Simulation summary

Compound	Symmetry	System	Method	Remark	Result
Ga4Al2P3As3	P-4m2	+1.5% uniaxial strain along [100]	DFT-PBEsol	doubtful	mean electronic relative permittivity 10.95; long-wavelength refractive index (mean over directions) 3.309
monoclinic Na$_2$La$_2$SeS$_3$	Cm, No. 8	-	r²SCAN+D3(BJ)-ATM	-	mean electronic relative permittivity 4.896; long-wavelength refractive index (mean over directions) 2.213
trigonal RbLiZrF$_6$	P312, No. 149	-	DFT (LDA)	-	mean electronic relative permittivity 2.034; long-wavelength refractive index (mean over directions) 1.426; birefringence (extraordinary less ordinary index) -0.022; lowest optical phonon at the zone centre (negative if imaginary) 63.58 cm⁻¹
tetragonal BaTiPb$_2$O$_6$	P4mm, No. 99	-	DFT-PBEsol	doubtful	mean electronic relative permittivity 6.544; long-wavelength refractive index (mean over directions) 2.558